First-principles data

WPt4Cu3 (C2/m, No. 12), neutral antisite Cu on the Pt sublattice, 32-atom host supercell by DFT-HSE06 -> density of states within about 0.4 eV of the Fermi level 0.337 states/eV per atom
CrRu2Pt3 (Amm2, No. 38) by revTPSS -> density of states within about 0.4 eV of the Fermi level 1.092 states/eV per atom
La8Ge5Te (I-4, No. 82) by rMS-RPBEl -> density of states within about 0.4 eV of the Fermi level 0.696 states/eV per atom
Hf5N4 (R-3m, No. 166), O dopant on a N site (site 2 of 2), 1 of 16 replaced by DFT-HSE06 -> density of states within about 0.4 eV of the Fermi level 0.350 states/eV per atom
CaLaGaSi (Amm2, No. 38), neutral Ca vacancy, 28-atom host supercell by DFT-PBEsol -> density of states within about 0.4 eV of the Fermi level 0.591 states/eV per atom
Ag5Al7 (Pm, No. 6) by DFT-PBEsol -> density of states within about 0.4 eV of the Fermi level 0.290 states/eV per atom
ordered LaP0.8Sb0.2 (C2/m, No. 12), neutral P vacancy (site 1 of 2), 30-atom host supercell by HSE12s -> density of states within about 0.4 eV of the Fermi level 0.252 states/eV per atom
MgIrP (P-62m, No. 189), As dopant on a P site (next to 3 Ir and 6 Mg), As doping level: 16.7% by DFT-r2SCAN -> density of states within about 0.4 eV of the Fermi level 0.246 states/eV per atom
Sc3CoAl3Sn2 (P31m, No. 157), neutral C at an interstitial site, 27-atom host supercell by r²SCAN+rVV10 -> density of states within about 0.4 eV of the Fermi level 0.408 states/eV per atom
Hf3Fe2In (P4/mmm, No. 123) by AM05 -> density of states within about 0.4 eV of the Fermi level 0.689 states/eV per atom
ordered TaW0.5Mo0.5P2 (P-6m2, No. 187) by OFR2 -> density of states within about 0.4 eV of the Fermi level 0.427 states/eV per atom
NaCd4As3 (R-3m), Hg substituting for Cd (3-fold site), 1 in 16 by r²SCAN+SOC -> density of states within about 0.4 eV of the Fermi level 0.048 states/eV per atom
Sc3Ir2NiSn3 (P-62m, No. 189), In dopant on a Sn site, In doping level: 11.1% by r²SCAN+rVV10 -> density of states within about 0.4 eV of the Fermi level 0.350 states/eV per atom
Sc6As5Se (C2/m, No. 12) by DFT-r2SCAN -> density of states within about 0.4 eV of the Fermi level 0.199 states/eV per atom
Pd2AuSe3 (P-3m1, No. 164), Cu dopant on an Au site, 1 of 6 replaced by DFT-PBEsol -> density of states within about 0.4 eV of the Fermi level 0.380 states/eV per atom
ordered W0.5Mo0.5Al5 (P312, No. 149), neutral Al vacancy (site 1 of 5), 36-atom host supercell by BEEF-vdW (remark: doubtful: the average over energy may be far from the value at the Fermi level itself, and can even change the other way) -> density of states within about 0.4 eV of the Fermi level 0.326 states/eV per atom